Simulation summary

Within BEEF-vdW, Y3PtZn2 (No. 123) is found to have a lowest optical phonon at the zone centre (negative if imaginary) of 64.29 cm⁻¹.

Within r2SCAN, ordered In0.2Ga0.8Sb (No. 160) (+1.2% biaxial strain in the (0001) plane) is found to have an energy relative to the unstrained cell of 2.954 meV/atom and a mean in-plane stress, positive in tension of 1.281 GPa.

La4Pt3O8 (No. 139) (on the lattice of La4Ni3O8) was studied in MACE-MPA-0 (machine-learned potential) (remark: without LO-TO splitting), where its highest zone-center phonon equals 563 cm⁻¹.

Within r2SCAN, In3Al3PN5 (No. 156) is found to have a volume of 14 Å³ per atom.

W3Te (No. 223) was studied in SevenNet-l3i5 (machine-learned potential), where its formation energy equals 0.7 eV per atom.

Within r2SCAN, ZnV2Ga4 (I4/mmm) (on the lattice of MgV2Ga4) is found to have a density of states within about 0.2 eV of the Fermi level of 0.414 states/eV per atom.

Within r2SCAN, Ca2IrCuN2 (Pmmm) is found to have a density of states within about 0.2 eV of the Fermi level of 0.268 states/eV per atom.

ordered Al0.25In0.75O (No. 38) was studied in HISS, where its volume equals 16 Å³ per atom.

HgPtCl6 (No. 12) was studied in HSE06+D3, where its calculated smallest direct gap equals 2.594 eV.

MgCd3Zn2Se6 (P3m1) (+1.6% biaxial strain in the (11-20) plane) was studied in DD-r2SCANH, where its calculated band gap equals 2.1 eV.

Within r2SCAN, KBrF2 (R-3m) is found to have a formation energy of -1.9 eV per atom.

Within r2SCAN, hexagonal Mg3BN3 (+1.6% biaxial strain in the (10-10) plane, other dimensions held) is found to have an energy relative to the unstrained cell of 4.986 meV/atom and a mean in-plane stress, positive in tension of 3.912 GPa.

Within r2SCAN, Sr3Zn3BiAs2H3 (R3) (at 7.5 GPa) is found to have a lowest optical phonon at the zone centre (negative if imaginary) of 79.92 cm⁻¹.

Within HSE06, ordered Mo0.75W0.25O3 (No. 1) is found to have a volume of 14 Å³ per atom.

Cu2TeBr6 (No. 148) was studied in optPBE-vdW, where its volume equals 30 Å³ per atom.

Within HSE06, L12-ordered CoPd3 is found to have a lowest optical phonon at the zone centre (negative if imaginary) of 127.4 cm⁻¹.